First-principles data

AgAuIn4 [I422, #97] was studied in DFT-LDA, where its energy of mixing from AgIn2 and AuIn2 in the I4/mcm structure equals -6.300 meV/atom.